[DFT (r2SCAN)] amorphous InGaZnO4 (cooled at 3 K/ps), O atom (bonded to 3 In; 3.36 Å from the defect) at interstitial H (charge -1; as H on metal; nearest metals Ga at 1.7 Å, Zn at 1.8 Å, Ga at 2.5 Å, In at 2.9 Å and In at 3.2 Å) (remark: not checked against measurements; a learned potential made the glass; usually not the lowest form at this charge; without the cell's charged background, about 0.2 eV higher per unit of positive charge; with the core hole its sign may differ): initial-state oxygen 1s core-electron binding energy minus its mean value in the film without defects = -0.47 eV, defect-induced initial-state shift in the O 1s binding energy of the same atom = 0.04 eV